{"compound": "monoclinic ordered VI0.75Br1.25", "space_group": "Cm", "method": "DD-r2SCANH", "remark": "not the ground state", "highest spin magnetic moment among all atomic sites [Bohr magnetons]": 2.751}